* RhRu2Sc3 (P4/mmm): r²SCAN C11 269 GPa, C12 94.3 GPa, C13 90.8 GPa, C33 270 GPa, C44 48.5 GPa, C66 47.4 GPa
* β′-arsenic tritelluride: r2SCAN+rVV10 C44 16.7 GPa, C55 18.3 GPa, C66 33.4 GPa, C15 11.1 GPa, C25 -8.0 GPa, C35 1.4 GPa